Calculated properties

compound	space group	theory	formation energy from the elements [eV atom⁻¹]	experiment
Na₂SrCdAs₂	Pmc2₁	r²SCAN+rVV10	-0.8	-
In₂Se₃	I4₁/amd	r²SCAN+rVV10	-0.7	In2Se3 (SOL-A): formation enthalpy -78 kcal/mol (298 K)